DFT results

formula & space group & theory & result \\
\hline
Ir1 La2 Sn8 & No. 123 & r2SCAN & states at Fermi level with spin-orbit coupling 0.31 per eV per atom \\
C2 Sb1 Se1 Zr4 & No. 187 & r2SCAN & states at Fermi level with spin-orbit coupling 0.37 per eV per atom \\
Ir6 V1 W5 & No. 71 & r2SCAN & states at Fermi level with spin-orbit coupling 0.53 per eV per atom; cohesive energy with spin-orbit coupling 7.08 eV/atom \\
Ba2Pd4AgSb3 & P-4m2 & r2SCAN & states at Fermi level with spin-orbit coupling 0.47 per eV per atom \\
Au6 Cr1 Cu1 & No. 123 & r2SCAN & states at Fermi level with spin-orbit coupling 0.31 per eV per atom \\
Au1 Mn2 Pt1 Sb2 & No. 160 & r2SCAN & states at Fermi level with spin-orbit coupling 0.20 per eV per atom \\
Au4 Ca2 Mg1 Sn3 & No. 115 & r2SCAN & states at Fermi level with spin-orbit coupling 0.40 per eV per atom \\
Cr1 Rh2 Sn1 & No. 123 & r2SCAN & states at Fermi level with spin-orbit coupling 0.58 per eV per atom \\